RPBE predicts that Mn GB diffusion in fcc Cu (along the Σ3(112)[1-10] STGB) (remark: the same calculation in r2SCAN missed its lab check) has a segregation energy from the energetically most favorable site in bulk copper (negative if exothermic) of -0.09 eV.